Calculated properties

alpha-Fe, molybdenum substitutional, 1 out of 32 by PBEsol (remark: doubtful) -> lattice parameter a 2.802 Å, average of the 8 shortest interatomic distances from the doping site 2.460 Å, ΔV_atom/V_atom 1.627 %